First-principles data

transition-state theory on optB88-vdW//r2SCAN+rVV10 gives the reaction O-H* + Ru(EtCp)(dmpd) → O-Ru(EtCp)* + Hdmpd (Ru(EtCp)(dmpd) = (2,4-dimethylpentadienyl)(ethylcyclopentadienyl)ruthenium) at a full inhibitor layer of butylphosphonic acid (bound by BuPO3H2 + OH* → PC4H10O3* + H2O; 0.7 per nm²) on SiOCH model surface of methylated a-SiO2 (2.8 Si-CH3/nm², 1.4 OH/nm²) (1.45 nm² cell, gas at 10 Pa) (remark: not checked against measurements; from a constrained structure, not a true saddle; one patch of a glass that a learned potential made; the slab may have a lower form; the top may be a constrained point on the way into the layer; with estimated vibrations) a lg(k/s⁻¹) for the reaction starting from the adsorbed state, 250 °C of -6.0.
transition-state theory on rev-vdW-DF2//r2SCAN+rVV10 gives the reaction HfCp(NMe2)3 → Hf(C5H5)(NMe2)2* + NMe2* (HfCp(NMe2)3 = (cyclopentadienyl)tris(dimethylamido)hafnium) at a full inhibitor layer of hexanethiol (bound by HexSH → C6H13S* + ½ H2; 6.1 per nm²) on bare W(110) (1.48 nm² cell, gas at 10 Pa) (remark: not checked against measurements; a structure isn't fully relaxed; a surface atom is drawn up, over an unknown barrier; from a constrained structure, not a true saddle; with estimated vibrations) a lg(k/s⁻¹) for the reaction starting from the adsorbed state, 250 °C of -93.4.
transition-state theory on ωB97M-V//r2SCAN+rVV10 gives the reaction Ru(EtCp)* + H2 → RuH* + EtCpH on β-Si3N4(0001) with 6.0 OH and 6.0 NH per nm², carrying the product of O-H* + Ru(EtCp)(NC4H4) → O-Ru(EtCp)* + pyrrole (1.50 nm² cell, gas at 10 Pa) (remark: not checked against measurements; a spin crossing wasn't calculated; the saddle may be that of another motion; the slab has a lower form; with estimated vibrations) a lg(k/s⁻¹) for the reaction starting from the adsorbed state, 250 °C of -32.9.
transition-state theory on HSE06-D3(BJ)//r2SCAN+rVV10 predicts that the reaction O-H* + Hf(NMe2)4 → O-Hf(NMe2)3* + HNMe2 (Hf(NMe2)4 = tetrakis(dimethylamido)hafnium) at a full inhibitor layer of benzoic acid (bound by PhCOOH + OH* → C7H5O2* + H2O; 5.0 per nm²) on amorphous HfO2 with 6.7 OH per nm² (1.19 nm² cell, gas at 10 Pa) (remark: not checked against measurements; from a constrained structure, not a true saddle; one patch of a glass that a learned potential made; with estimated vibrations) has a lg(k/s⁻¹) for the reaction starting from the adsorbed state, 250 °C of -79.3.
transition-state theory on optB88-vdW//r2SCAN+rVV10 predicts that the reaction [C5H14NSi]* + HfCl4 → Cl* + [C5H14NSi]HfCl3* at a full inhibitor layer of (dimethylamino)trimethylsilane (bound by SiMe3(NMe2) → SiC5H14N* + ½ H2; 2.2 per nm²) on clean ruthenium (10-10) surface (0.92 nm² cell, gas at 10 Pa) (remark: not checked against measurements; from a constrained structure, not a true saddle; its electronic state is in doubt; r2SCAN+rVV10's magnetism here may be an artefact; with estimated vibrations) has a lg(k/s⁻¹) for the reaction starting from the adsorbed state, 250 °C of 8.7.
transition-state theory on rev-vdW-DF2//r2SCAN+rVV10 predicts that the reaction [C5H4N]* + HfCp2Me2 → Me* + [C5H4N]Hf(C5H5)2Me* (HfCp2Me2 = bis(cyclopentadienyl)dimethylhafnium) at a full inhibitor layer of pyridine (bound by pyridine → C5H4N* + ½ H2; 4.7 per nm²) on clean copper (111) surface (1.48 nm² cell, gas at 10 Pa) (remark: not checked against measurements; from a constrained structure, not a true saddle; with estimated vibrations) has a lg(k/s⁻¹) for the reaction starting from the adsorbed state, 250 °C of -38.6.
transition-state theory on optB88-vdW//r2SCAN+rVV10 predicts that the reaction [C4H7O2]* + Ru(tmm)(CO)3 → [C4H7O2]Ru(tmm)(CO)2* + CO (Ru(tmm)(CO)3 = tricarbonyl(trimethylenemethane)ruthenium) at a full inhibitor layer of butanoic acid (bound by nPrCOOH → C4H7O2* + ½ H2; 5.6 per nm²) on clean TiN (100) facet (1.78 nm² cell, gas at 10 Pa) (remark: not checked against measurements; from a constrained structure, not a true saddle; its electronic state is in doubt; with estimated vibrations) has a lg(k/s⁻¹) for the reaction starting from the adsorbed state, 250 °C of -60.5.